First-principles data

hexagonal Hf2IrAl3 (space group P63/mmc)
functional: PBEsol
volume: 16 Å³ per atom

Sr4SnO6 (space group R-3c), Sb substituting for Sn, 1 in 4
functional: r²SCAN
total magnetization of the cell: 1 μB
highest spin moment of any atom: 0.187 μB